{"formula": "Na2TlInBr4", "sg": "P2/m", "case": "P2/m order with 46% unlike pairs", "xc": "SCAN0", "calculated band gap [eV]": 4.03}